Simulation summary

1. MoWO6 [P4/mmm], P4/mmm atomic arrangement with 67% mixed pairs: MACE-MPA-0 (machine-learned potential) energy relative to the Fm-3m order 1.294 meV/atom
2. RuTiSr2O6 [P4/mmm]: DFT-PBEsol density of states within about 0.2 eV of the Fermi level 0.362 states/eV per atom, spin polarisation near the Fermi level 16.56 %, largest spin moment on one atom 0.367 μB
3. Al2NiCo [Pmm2], +0.5% axial strain in the [001] direction: DFT-PBE longest distance from Al to its first shell of neighbours 2.793 Å, mean transverse strain -0.148 %
4. TiAl [P-6m2], +1% biaxial strain in the (0001) plane: DFT (LDA) (remark: without LO-TO splitting) highest zone-center phonon frequency 350 cm-1
5. HfV5CN5 [P3m1]: GFN1-xTB (tight binding) shear modulus (Hill average) 75.51 GPa, Young's modulus (Hill average) 199.2 GPa, elastic constant C11 323.5 GPa, elastic constant C12 192.8 GPa, elastic constant C13 92.41 GPa, elastic constant C33 278.2 GPa
6. GeSi2O6 [C2]: PBEsol+D3(BJ) (remark: doubtful: it includes the strain energy of another functional's geometry) formation energy -2.3 eV/atom
7. Sc5SbSe4Te5 [Cm]: MACE-MPA-0 (machine-learned potential) lowest optical phonon at the zone centre (negative if imaginary) 46.49 cm⁻¹
8. γ-lithium beryllium silicate, -1.5% (001) biaxial strain, out-of-plane dimension fixed: DFT-PBEsol mean electron effective mass 0.57 m_e
9. ZrHfSi2O8 [C2/m]: DFT-PBE density 6.011 g/cm³, mean distance to the nearest neighbour 1.864 Å, lattice constant a 9.178 Å, lattice constant b 5.956 Å, lattice constant c 4.590 Å, β of the conventional cell 91.74 °
10. fluorite-type scandium dihydride [Fm-3m]: PET-OMAD-S (machine-learned potential) lowest optical phonon at the zone centre (negative if imaginary) 1043 cm⁻¹
11. CdPtBa2C6 [Fm-3m]: MACE-MPA-0 (machine-learned potential) (remark: without LO-TO splitting) highest zone-center phonon frequency 610 cm-1
12. CoWAs [P4/nmm], constrained to the MnCoAs lattice: DFT (LDA) net magnetic moment 0.0 μB/atom
13. SnSb2Te4, sheet, +6% uniaxial strain in its plane, at right angles to a shortest lattice vector, other dimensions held: PBE0@PBE ionization energy 5.4 eV
14. MoNb [Cmmm]: LAK density of states at the Fermi level 0.674 states/eV per atom, mean Fermi velocity 7.186 10⁵ m/s
15. BaAg2SnTe4 [Cmm2], at 4 GPa: DFT-PBE lattice constant a 9.277 Å, lattice constant b 10.84 Å, lattice constant c 4.859 Å, density 6.673 g/cm³, mean distance to the nearest neighbour 2.845 Å, mean distance from the Sn site to its 4 nearest neighbours 2.755 Å
16. TiHfN2 [P4/mmm]: AM05 density of states within about 0.2 eV of the Fermi level 0.389 states/eV per atom, mean Fermi velocity 7.721 10⁵ m/s